Calculated properties

## Si0.5Ge0.5(100)-(2×1), with one H on each dimer atom, reaction MoO2Cl2 → MoO2Cl2* (in which the surface's Ge-Si bond parts), 1.22 nm² cell, gas at 10 Pa
transition-state theory on optB88-vdW//r2SCAN+rVV10 results
remark: r2SCAN+rVV10 missed its lab check on sticking probabilities; a spin crossing wasn't calculated; a structure isn't fully relaxed; one random arrangement of the alloy; the product can fall back, so it assumes a further step that takes 1 s; with estimated vibrations
base-10 logarithm of the per-site net rate in s⁻¹ at 150 °C, assuming no competing reactions: -5.4
base-10 logarithm of the per-site net rate in s⁻¹ at 250 °C, assuming no competing reactions: -4.4
base-10 logarithm of the per-site net rate in s⁻¹ at 350 °C, assuming no competing reactions: -4.4
base-10 logarithm of the per-site net rate in s⁻¹ at 450 °C, assuming no competing reactions: -5.6

## Ru(0001) (clean surface), reaction [C5H14NSi]* + TiBr4 → Br* + [C5H14NSi]TiBr3* at a full inhibitor layer of (dimethylamino)trimethylsilane (bound by SiMe3(NMe2) → SiC5H14N* + ½ H2; 1.9 per nm²), 1.57 nm² surface unit cell, gas-phase pressure of 10 Pa
transition-state theory on rev-vdW-DF2//r2SCAN+rVV10 results
remark: not checked against measurements; from a constrained structure, not a true saddle; the adsorbed precursor is ionized, so this holds only at about one per cell; the product can fall back, so it assumes a further step that takes 1 s; the rate leaves out the wait in a deeper state, so may be far too fast; the top may be a constrained point on the way into the layer; with estimated vibrations
base-10 logarithm of the per-site net rate in s⁻¹ at 250 °C, assuming no competing reactions: -8.1
base-10 logarithm of the per-site net rate in s⁻¹ at 400 °C, assuming no competing reactions: -9.3
base-10 logarithm of the per-site net rate in s⁻¹ at 550 °C, assuming no competing reactions: -10.0

## O-terminated TiN(111) with 1 ML O on the sites of the next N layer and H on 1/3 of the O atoms, reaction O-H* + Ru(EtCp)2 → O-Ru(EtCp)* + EtCpH (Ru(EtCp)2 = bis(ethylcyclopentadienyl)ruthenium) at a full inhibitor layer of 3-hexyne (bound by hexyne + H* → C6H11*; 3.1 per nm²), less one molecule per cell,, 1.62 nm² surface unit cell, gas-phase pressure of 10 Pa
transition-state theory on r2SCAN+rVV10 results
remark: not checked against measurements; a higher saddle may lie on the way; no saddle was found; the products lie above the transition state; with estimated vibrations
base-10 logarithm of the per-site net rate in s⁻¹ at 150 °C, assuming no competing reactions: -19.3
base-10 logarithm of the per-site net rate in s⁻¹ at 250 °C, assuming no competing reactions: -15.6
base-10 logarithm of the per-site net rate in s⁻¹ at 350 °C, assuming no competing reactions: -13.2

## bare Cu(111), reaction Ru(EtCp)2 → Ru(EtCp)* + EtCp* (Ru(EtCp)2 = bis(ethylcyclopentadienyl)ruthenium) at a full inhibitor layer of imidazole (bound by imidazole → C3H3N2* + ½ H2; 6.1 per nm²), 1.48 nm² cell, gas at 10 Pa
transition-state theory on optB88-vdW//r2SCAN+rVV10 results
remark: not checked against measurements; a surface atom is drawn up, over an unknown barrier; from a constrained structure, not a true saddle; the final products' energy is unknown; with estimated vibrations
base-10 logarithm of the per-site net rate in s⁻¹ at 150 °C, assuming no competing reactions: -40.6
base-10 logarithm of the per-site net rate in s⁻¹ at 250 °C, assuming no competing reactions: -33.0
base-10 logarithm of the per-site net rate in s⁻¹ at 350 °C, assuming no competing reactions: -27.7

## Mo(110) surface covered by half a monolayer of oxygen on triply coordinated sites in a (2×1) pattern, reaction Hf(NMe2)4 → C8H23HfN4* + H* (by C-H scission, on the surface's metal atoms; Hf(NMe2)4 = tetrakis(dimethylamido)hafnium) at a full inhibitor layer of aniline (bound by aniline → C6H6N* + ½ H2; 3.9 per nm²), less one molecule per cell,, 1.82 nm² surface unit cell, gas-phase pressure of 10 Pa
transition-state theory on optB88-vdW//r2SCAN+rVV10 results
remark: not checked against measurements; assumes that the H is carried off; with estimated vibrations
base-10 logarithm of the per-site net rate in s⁻¹ at 150 °C, assuming no competing reactions: -2.1
base-10 logarithm of the per-site net rate in s⁻¹ at 250 °C, assuming no competing reactions: -3.2
base-10 logarithm of the per-site net rate in s⁻¹ at 350 °C, assuming no competing reactions: -3.8

## clean tungsten-terminated WC(0001), reaction Ru(dmbd)(CO)3 → Ru(dmbd)(CO)2* + CO* (Ru(dmbd)(CO)3 = tricarbonyl(2,3-dimethylbutadiene)ruthenium), 0.88 nm² surface unit cell, gas-phase pressure of 10 Pa
transition-state theory on rev-vdW-DF2//r2SCAN+rVV10 results
remark: this method missed its lab check on sticking probabilities; a lower path may exist; other bonds change too; the product can fall back, so it assumes a further step that takes 1 s
base-10 logarithm of the per-site net rate in s⁻¹ at 150 °C, assuming no competing reactions: -1.7
base-10 logarithm of the per-site net rate in s⁻¹ at 250 °C, assuming no competing reactions: -1.2
base-10 logarithm of the per-site net rate in s⁻¹ at 350 °C, assuming no competing reactions: -0.9
base-10 logarithm of the per-site net rate in s⁻¹ at 450 °C, assuming no competing reactions: -0.6

## amorphous WO3 with 4.1 OH/nm² (model of the native oxide on W), reaction C5H13O2Si* + H2O → C5H14O3Si + H* at a full inhibitor layer of trimethoxy(propyl)silane (bound by Si(nPr)(OMe)3 + H* → SiC5H13O2* + CH4O; 2.0 per nm²), 1.46 nm² surface unit cell, gas-phase pressure of 10 Pa
transition-state theory on rev-vdW-DF2//r2SCAN+rVV10 results
remark: r2SCAN+rVV10 missed its lab check on layers' densities and losses; one patch of a glass that a learned potential made
base-10 logarithm of the per-site net rate in s⁻¹ at 150 °C, assuming no competing reactions: -8.2
base-10 logarithm of the per-site net rate in s⁻¹ at 250 °C, assuming no competing reactions: -6.6
base-10 logarithm of the per-site net rate in s⁻¹ at 350 °C, assuming no competing reactions: -5.5
base-10 logarithm of the per-site net rate in s⁻¹ at 450 °C, assuming no competing reactions: -4.7

## native cobalt oxide, modelled as wurtzite CoO(0001) with 5.7 bridging OH/nm², reaction Mo(cht)(CO)3 → Mo(cht)(CO)2* + CO (Mo(cht)(CO)3 = tricarbonyl(cycloheptatriene)molybdenum), 1.40 nm² surface unit cell, gas-phase pressure of 10 Pa
transition-state theory on rev-vdW-DF2//r2SCAN+rVV10 results
remark: this method missed its lab check on sticking probabilities; an approximate top, which may be no true saddle; includes a rearrangement of the surface; the adsorbed molecule has a nearly broken bond; the saddle may be that of another motion; this method nearly closes the oxide's gap
base-10 logarithm of the per-site net rate in s⁻¹ at 150 °C, assuming no competing reactions: -4.8
base-10 logarithm of the per-site net rate in s⁻¹ at 250 °C, assuming no competing reactions: -3.7
base-10 logarithm of the per-site net rate in s⁻¹ at 350 °C, assuming no competing reactions: -3.0
base-10 logarithm of the per-site net rate in s⁻¹ at 450 °C, assuming no competing reactions: -2.5

## hydroxylated h-La2O3(0001) with 10.0 OH nm⁻², reaction [C6H6N]* + HfCl4 → Cl* + [C6H6N]HfCl3 at a full inhibitor layer of aniline (bound by aniline + OH* → C6H6N* + H2O; 3.3 per nm²), 1.20 nm² surface unit cell, gas-phase pressure of 10 Pa
transition-state theory on optB88-vdW//r2SCAN+rVV10 results
remark: not checked against measurements; from a constrained structure, not a true saddle; in the adsorbed product the ligand only bridges to the surface; other bonds change too; the constraint may raise the top; the products lie above the transition state; the slab has a lower form; the surface has many forms, and lower ones may exist; with estimated vibrations
base-10 logarithm of the per-site net rate in s⁻¹ at 150 °C, assuming no competing reactions: 1.5
base-10 logarithm of the per-site net rate in s⁻¹ at 250 °C, assuming no competing reactions: 0.8
base-10 logarithm of the per-site net rate in s⁻¹ at 350 °C, assuming no competing reactions: 0.3

## amorphous SiO2 with 4.1 OH per 100 Å² of surface, reaction O-[C10H23Si]* + MoO2Cl2 → O-MoOCl2(O[C10H23Si])* at a full inhibitor layer of (dimethylamino)dimethyl(octyl)silane (bound by SiMe2(nOct)(NMe2) + H* → SiC10H23* + C2H7N; 2.8 per nm²), 1.45 nm² surface unit cell, gas-phase pressure of 10 Pa
transition-state theory on optB88-vdW//r2SCAN+rVV10 results
remark: not checked against measurements; an unconfirmed saddle; one patch of a glass that a learned potential made; the product can fall back, so it assumes a further step that takes 1 s; the slab has a lower form; with estimated vibrations
base-10 logarithm of the per-site net rate in s⁻¹ at 250 °C, assuming no competing reactions: -13.8
base-10 logarithm of the per-site net rate in s⁻¹ at 400 °C, assuming no competing reactions: -12.1
base-10 logarithm of the per-site net rate in s⁻¹ at 550 °C, assuming no competing reactions: -12.3

## amorphous Al2O3 (7.2 OH·nm⁻²) following chemisorption of Ru(chd)(CO)3 as Ru(chd)(CO)2* + CO, reaction Ru(chd)(CO)2* + H2 → RuH(CO)2(chd·H)* (and then RuC8H10O2 leaves to the gas), 1.11 nm² surface unit cell, gas-phase pressure of 10 Pa
transition-state theory on ωB97M-V//r2SCAN+rVV10 results
remark: not checked against measurements; an upper limit; one patch of a glass that a learned potential made; the path runs on past a lower product; the saddle covers only part of the step; the saddle may be that of another motion; the slab has a lower form; with estimated vibrations
base-10 logarithm of the per-site net rate in s⁻¹ at 150 °C, assuming no competing reactions: -9.5
base-10 logarithm of the per-site net rate in s⁻¹ at 250 °C, assuming no competing reactions: -6.1
base-10 logarithm of the per-site net rate in s⁻¹ at 350 °C, assuming no competing reactions: -3.9
base-10 logarithm of the per-site net rate in s⁻¹ at 450 °C, assuming no competing reactions: -2.4

## W(110) (clean surface), reaction [C2H5O]* + MoF6 → F* + [C2H5O]MoF5* at a full inhibitor layer of ethanol (bound by EtOH → C2H5O* + ½ H2; 6.7 per nm²), less one molecule per cell,, 1.48 nm² surface unit cell, gas-phase pressure of 10 Pa
transition-state theory on rev-vdW-DF2//r2SCAN+rVV10 results
remark: not checked against measurements; each molecule is taken to wait as the bound ion; from a constrained structure, not a true saddle; other bonds change too; the adsorbed precursor is ionized, so this holds only at about one per cell; the reference layer relaxed to a lower form; the top is only an upper limit; the top may be a constrained point on the way into the layer; with estimated vibrations
base-10 logarithm of the per-site net rate in s⁻¹ at 250 °C, assuming no competing reactions: 0.9
base-10 logarithm of the per-site net rate in s⁻¹ at 400 °C, assuming no competing reactions: 2.8
base-10 logarithm of the per-site net rate in s⁻¹ at 550 °C, assuming no competing reactions: 0.8

## amorphous HfO2 with 6.7 OH per 100 Å² of surface, reaction O-[C3H9Si]* + ZnEt2 → O-ZnEt* + [C3H9Si]Et (ZnEt2 = diethylzinc) at a full inhibitor layer of (dimethylamino)trimethylsilane (bound by SiMe3(NMe2) + H* → SiC3H9* + C2H7N; 2.5 per nm²), 1.19 nm² surface unit cell, gas-phase pressure of 10 Pa
transition-state theory on r2SCAN+rVV10 results
remark: not checked against measurements; one patch of a glass that a learned potential made; with estimated vibrations
base-10 logarithm of the per-site net rate in s⁻¹ at 150 °C, assuming no competing reactions: -20.4
base-10 logarithm of the per-site net rate in s⁻¹ at 250 °C, assuming no competing reactions: -16.8
base-10 logarithm of the per-site net rate in s⁻¹ at 350 °C, assuming no competing reactions: -14.4

## amorphous Si3N4 with 4.3 NH2 and 4.3 NH per nm², carrying the product of N-H* + CoCp2 → N-Co(C5H5)* + CpH, reaction Co(C5H5)* + H2 → CoH(C5H5)* + H* (with that H on an atom that held the fragment), 1.16 nm² surface unit cell, gas-phase pressure of 10 Pa
transition-state theory on HSE06-D3(BJ)//r2SCAN+rVV10 results
remark: not checked against measurements; a bond of the adsorbed molecule is much longer than in the gas; includes a rearrangement of the surface; its edge-sharing tetrahedra may be unusually reactive; one patch of a glass that a learned potential made; the precursor's own reaction is doubtful; the product can fall back, so it assumes a further step that takes 1 s; the reference surface relaxed to a lower form; the slab has a lower form
base-10 logarithm of the per-site net rate in s⁻¹ at 150 °C, assuming no competing reactions: -3.9
base-10 logarithm of the per-site net rate in s⁻¹ at 250 °C, assuming no competing reactions: -5.2
base-10 logarithm of the per-site net rate in s⁻¹ at 350 °C, assuming no competing reactions: -6.1
base-10 logarithm of the per-site net rate in s⁻¹ at 450 °C, assuming no competing reactions: -6.7

## amorphous MoO3 with 4.1 OH/nm² (model of the native oxide on Mo), reaction MoCl5 → MoCl4* + Cl* at a full inhibitor layer of bis(dimethylamino)dimethylsilane (bound by SiMe2(NMe2)2 + H* → SiC4H12N* + C2H7N; 2.0 per nm²), less one molecule per cell,, 1.46 nm² surface unit cell, gas-phase pressure of 10 Pa
transition-state theory on optB88-vdW//r2SCAN+rVV10 results
remark: not checked against measurements; a surface atom is drawn up, over an unknown barrier; one patch of a glass that a learned potential made; the product can fall back, so it assumes a further step that takes 1 s; the reference layer relaxed to a lower form; the top may be a constrained point on the way into the layer; with estimated vibrations
base-10 logarithm of the per-site net rate in s⁻¹ at 250 °C, assuming no competing reactions: -1.7
base-10 logarithm of the per-site net rate in s⁻¹ at 400 °C, assuming no competing reactions: -3.7
base-10 logarithm of the per-site net rate in s⁻¹ at 550 °C, assuming no competing reactions: -5.4

## Rh(111) (clean surface), reaction MoO2Cl2 → MoO2Cl* + Cl* at a full inhibitor layer of aniline (bound by aniline → C6H6N* + ½ H2; 3.0 per nm²), 0.99 nm² surface unit cell, gas-phase pressure of 10 Pa
transition-state theory on optB88-vdW//r2SCAN+rVV10 results
remark: not checked against measurements; its electronic state is in doubt; r2SCAN+rVV10's magnetism here may be an artefact; the product can fall back, so it assumes a further step that takes 1 s; with estimated vibrations
base-10 logarithm of the per-site net rate in s⁻¹ at 250 °C, assuming no competing reactions: -4.5
base-10 logarithm of the per-site net rate in s⁻¹ at 400 °C, assuming no competing reactions: -6.4
base-10 logarithm of the per-site net rate in s⁻¹ at 550 °C, assuming no competing reactions: -7.6